Calculated properties

wurtzite AlN (P6<sub>3</sub>mc), Ti–Sc complex (Ti<sub>Al</sub>–Sc<sub>Al</sub>), charge -1, spin 1, about Cs symmetry, nucleus: Al with 4 N at 1.81 to 1.91 Å, 3.18 Å from the atom with the most spin, mean of 2 alike / HSE (remark: the isotropic part lacks core polarization) / a<sub>iso</sub>(²⁷Al) 8.44 MHz / b(²⁷Al) = (A<sub>∥</sub> − A<sub>iso</sub>)/2 0.69 MHz
corundum (Al<sub>2</sub>O<sub>3</sub>), vanadium substituting for Al, charge 0, spin 1, about C3 symmetry, nucleus: Al with 6 O at 1.85 to 1.97 Å, 3.52 Å from the atom with the most spin, mean of 6 alike / r²SCAN on HSE06 geometries (remark: the isotropic part lacks core polarization) / a<sub>iso</sub>(²⁷Al) 3.72 MHz / b(²⁷Al) = (A<sub>∥</sub> − A<sub>iso</sub>)/2 0.62 MHz